{"compound": "gaseous Pt(CO)2(thf)⁻", "system": "doublet, in loosely held pieces, anion of: dicarbonyl(tetrahydrofuran)platinum", "method": "ωB97X-D3(BJ)", "shortest Pt–C interatomic distance [angstrom]": 1.889}